SiC in P6_3mc, no. 186, 1/3[-12-10](10-10) slip, glide between the more closely spaced pair of atomic layers, 0.89 Å apart by DFT (r2SCAN) → slip vector magnitude 3.075 Å
Mo in Im-3m, no. 229, 1/2[1-11](110) slip, εxx = εyy = +2%, with x and y in the plane by DFT (r2SCAN) → slip vector magnitude 2.783 Å
InN in P6_3mc, no. 186, 1/3[-12-10](10-10) slip, for the 2.05 Å interplanar gap, with 2×10²⁰ valence-band holes per cubic centimetre by DFT (r2SCAN) → slip vector magnitude 3.548 Å
InP in F-43m, slip by 1/6[11-2] on (111), in the glide set, under 3% tensile strain along the plane's normal, counting the work against that constant stress by DFT (r2SCAN) → slip vector magnitude 2.412 Å